First-principles data

Formula & System & Functional & Remark & Result \\
\hline
Si dangling bond (backed by two O and one Si) with added S near the interface of SiO2 on Si(110) & in the amorphous SiO2, 1.4 Å away from interface 1 & r²SCAN & one site in one model; the site was built around H, so may be tight; a lower structure may be missing; the passivant also bonds to other atoms; not checked against measurements & passivation reaction energy (negative if exothermic) exchanging atoms with orthorhombic S8 (Fermi level at mid-gap of Si) -1.14 eV; reaction energy of passivation by H2S with H2 released (negative if exothermic), E_F at mid-gap of Si -0.85 eV \\
bare Cu(100) substrate & ordered monolayer of the carboxylic acid C12H22O2 (R-COOH → RCOO* + ½ H2, R = undec-10-enyl), 3.94 molecules per square nanometre, with 1 in the computational cell & optB88-vdW on rev-vdW-DF2 geometries & not checked against measurements & average reaction energy per adsorbate (uncoated surface and gas as reference, negative = favourable) -2.20 eV \\
amorphous In-Zn oxide (In:Zn = 1:5) & Zn atom (bonded to 3 O and 1 H; to 4 O without the defect; 1.73 Å from the defect) at an O vacancy holding one H (charge +1; as H on metal; the missing O was bonded to 4 Zn; nearest metals Zn at 1.9 Å, Zn at 2.0 Å, Zn at 2.1 Å, Zn at 2.1 Å and Zn at 3.5 Å) & r²SCAN & such values missed their lab check; a learned potential made the glass & zinc-67 quadrupolar coupling C_Q -10.2 MHz; electric-field-gradient (EFG) asymmetry η 0.46 \\
amorphous Ta2O5 with 4.7 OH per nm² & C atom (in C4H10AlO; bonded to 3 H and C; one of 2 alike) of the adsorbed product of the step O-H* + AlMe2(OiPr) → O-AlMe(OiPr)* + CH4, coverage 0.79 per nm² & r2SCAN+rVV10 & one small patch, and a learned potential made the glass; the surface is metastable, as it has a lower form; the product may have lower forms & carbon–hydrogen bond length 1.09 Å; bond distance R(C–C) 1.52 Å; height h above the top non-H atom of the adsorbate-free slab 2.9 Å \\
amorphous In-Ga-Zn oxide (In:Ga:Zn = 1:3:6) & O atom (bonded to 2 In and 2 Zn; 2.44 Å from the defect) at interstitial H (charge -1; as a hydroxyl; nearest metals Zn at 2.6 Å, Zn at 2.6 Å, Zn at 2.6 Å, Ga at 2.7 Å and Zn at 2.7 Å) & r²SCAN & not checked against measurements; a learned potential made the glass; metals trap two of the electrons, and in HSE06 such forms are almost never as stable as charge +1; includes a lasting rearrangement of the glass; without the cell's charged background, about 0.2 eV higher per unit of positive charge; with the core hole its sign may differ & initial-state O 1s binding energy relative to the average for oxygen in the defect-free film 0.16 eV; initial-state contribution to the O 1s binding energy shift, referenced to the same atom with no defect present 0.52 eV \\
reaction Zr(CH3O)(MeCp)* → Zr(CH3O)* + (MeCp)* on Si-terminated ZrSi2(021) (axes c < a < b) & - & rev-vdW-DF2 & this method missed its lab check; close to its periodic image, so may depend on the cell's size; the barrier may be too low, as DFT didn't follow the whole path; a much lower path may exist & transition-state energy relative to the adsorbed reactant 1.90 eV \\
α-cristobalite SiO2(101) with 4.9 single silanols per nm² & loss peak (mostly the bend of OH bonded to Hf and Si) in the infrared difference spectrum (after less before, reacting groups only, field normal to the surface, 20 cm-1 line width) of the step O-HfBr3* + H2S → O-HfBr2(SH)* + HBr (earlier: HfBr4 binds at O-H and loses Br as HBr), 1.6 nm² cell & r2SCAN+rVV10 & not checked against measurements; the product may have lower forms & loss of infrared intensity per cell, expressed as that of a single line of equal height 99 km/mol \\
one F atom replacing one O atom in amorphous In-Zn oxide (In:Zn atomic ratio 2:1) & at an O site with original Zn–O bonds of 1.89 and 1.98 Å and In–O bonds of 2.15 and 2.18 Å & HISS & a learned potential made the glass; not checked against measurements; one site in one model; one of its charges may have a lower form; includes a lasting rearrangement of the glass & transition level (+/-) below E_c -1.11 eV \\